| Crystal | Space group | Theory | Remark | Result |
|---|---|---|---|---|
| GdBi$_3$O$_4$Cl$_4$ | Pmm2 | r²SCAN+rVV10 | - | enthalpy of formation -2.00 eV atom⁻¹ |
| CrCl$_2$F | Immm | r²SCAN+U | - | net magnetic moment μ 0.00 μ_B/atom |
| Na$_3$BiO$_3$ | R3m | PBE | - | enthalpy of formation -1.33 eV atom⁻¹ |
| K$_5$Lu$_6$VO$_{13}$ | P-6m2 | r²SCAN+U | the magnetic order is undecided | largest atomic magnetic moment 1.53 μB; saturation magnetization 0.06 T; FM stabilisation energy against the most favourable competing order 0.0 meV per magnetic atom |